Calculated properties

transition-state theory on ωB97M-V//PBE0-D3(BJ) gives the gas-phase reaction AlH2Ph → AlH + C6H6 (remark: not checked against measurements) a log10 of the first-order rate coefficient at the high-pressure limit, in s⁻¹, at 200 °C of -19.8, a log10 of the first-order rate coefficient at the high-pressure limit, in s⁻¹, at 300 °C of -13.9 and a log10 of the first-order rate coefficient at the high-pressure limit, in s⁻¹, at 400 °C of -9.8.
PBE0-D3(BJ)//ωB97X-D3(BJ) gives the gas-phase dissociation SiBr2I2 → SiBrI2 + Br (remark: not checked against measurements) a BDE at 0 K of 3.56 eV.
RPBE//rev-vdW-DF2 predicts that the reaction Al(CH3CH(CH2)CH3)Br2* → Al(CH3CH(CH2)CH3)Br* + Br* on Al-terminated Al3Ti(110) has an activation energy (Ea) relative to the adsorbed reactant state of 0.07 eV and a transition-state energy relative to the gas-phase reactant of -0.72 eV.
rev-vdW-DF2 gives SiH₂F₂ on the silicon-terminated (021) surface of C49-phase TiSi₂ (lattice parameters a < c < b) (remark: some starts fell apart, so it may be short-lived) a ΔE_ZPE,ads of 0.01 eV, a net Bader charge of the adsorbate of -0.18 e, a Δφ on adsorption at 1.36 nm² per adsorbate of 0.24 eV and a highest unscaled harmonic adsorbate frequency ω_max of 2215 1/cm.
DFT-HSE06 predicts that an interstitial Ru atom in monoclinic HfO₂ (P2₁/c) (net magnetization 1 μB (q = +3), 2 μB (q = +2)) (remark: a lower electronic state was found; the spin is unsure; such values missed their lab check) has a free-to-bound emission linewidth at 0 K (electron capture in charge state +3) of 0.66 eV.
ωB97X-D3(BJ) predicts that gaseous CdH2⁻ (doublet, anion of: cadmium dihydride) (remark: the ion is at best metastable) has a ZPE of 0.203 eV.
HISS gives C on O's site in α-quartz SiO2 (P3221) (net spin 1 μB at charge -1 and 0 μB at charge -2) a ΔQ (-1/-2) of 8.73 amu^½ Å and a maximum displacement of any atom between the q = -1 and q = -2 geometries of 1.33 Å.
DFT-HSE06 gives Fe on Ti's site in tetragonal BaTiO3 (P4mm) (remark: the perfect host is probably unstable at 0 K; this method missed its lab check on levels) a FWHM at 300 K of the luminescence from hole capture by a centre of charge -2 of 0.66 eV.
DFT-PBEsol predicts that TiPt8 (I4/mmm) (remark: not checked against measurements) has a total EPC strength λ of 0.319, a λtr (∥ a) of 0.335, a transport EPC constant λtr (c axis) of 0.342 and a logarithmic mean phonon energy, ω_log of 13.2 meV.
DFT-r2SCAN gives an In atom (bonded to 6 O; 2.54 Å from the defect) at interstitial H (charge +1; as a hydroxyl; nearest metals In at 2.5 Å, In at 2.7 Å, Ga at 2.7 Å, Ga at 2.9 Å and In at 3.1 Å) in amorphous InGaZnO4 (remark: such values missed their lab check, which had only other elements; a learned potential made the glass) a C_Q(¹¹⁵In) of 110 MHz and an asymmetry ηQ of the quadrupole coupling tensor of 0.82.
optB88-vdW//rev-vdW-DF2 gives NH* on Si-terminated NiSi₂(111) (remark: the same calculation in rev-vdW-DF2 missed its lab check) a formation energy referenced to gas-phase NH₃ and H₂ of 0.28 eV.
vdW-DF2 gives SiH4 adsorbed on Pt(111), with a quarter layer of O in fcc hollows (2×2) (coverage 0.94 per nm², intact) (remark: at best metastable, as a reacted form is lower in r2SCAN+rVV10) a shortest bond from adsorbate H to surface Pt of 1.93 Å.
HSE06-D3//r2SCAN+rVV10 gives BF3 adsorbed on Si(111), with one CH3 on each top Si atom (coverage 0.87 per nm², intact) (remark: not checked against measurements; at best metastable, as a reacted form is lower in r2SCAN+rVV10) an E_slab+ads − E_slab − E_ads,free of -0.16 eV.
r2SCAN-D4//ωB97X-D3(BJ) predicts that gaseous GaBrI (name: bromoiodogallium) (remark: not checked against measurements) has an IP_vert of 8.59 eV, an adiabatic ionization energy of 7.71 eV and an adiabatic electron affinity (AEA) of 3.01 eV.
ωB97M-V//ωB97X-D3(BJ) gives gaseous Ni(N2) (name: (dinitrogen)nickel) (remark: not checked against measurements; unsure, as CCSD(T) disagrees; the double hybrid and the other functionals disagree) an electron affinity (adiabatic, anion in loosely held pieces) of 0.86 eV.
PBE0-D3(BJ) predicts that gaseous ZrCl3(NMe2) has an electric dipole moment of 3.64 D, a HOMO energy level of -7.44 eV, a computed HOMO–LUMO gap of 5.45 eV, a vibrational zero-point energy of 223.8 kJ mol⁻¹, a S°_298 of 445 J/(mol K) and a harmonic wavenumber of the strongest infrared band of 409 1/cm.